Calculated properties

gas-phase dissociation SnH2(NMe3) → SnH(NMe3) + H
functional: PBE0-D3(BJ)//ωB97X-D3(BJ)
remark: not checked against measurements
bond dissociation energy (BDE) at 0 K: 2.65 eV

gas-phase dissociation TeHPh → TeH + Ph
functional: B2GP-PLYP-D3(BJ)//ωB97X-D3(BJ)
remark: not checked against measurements
bond dissociation energy (BDE) at 0 K: 2.72 eV